the Σ83 (735)[11-2] symmetric tilt grain boundary in rock-salt TiN was studied in RPBE (remark: not checked against measurements), where its work of separation equals 2.25 J/m².
the Σ53 (950)[001] symmetric tilt grain boundary in bcc W was studied in DFT (r2SCAN) (remark: not checked against measurements), where its work of separation equals 5.03 J/m².